- SrZrN2 in R-3m: HSE06 (remark: doubtful: it includes the strain energy of another functional's geometry) energy of formation -1.40 eV/atom
- CaAuLiGe2 in I-4m2: HSE06 energy of formation -0.52 eV/atom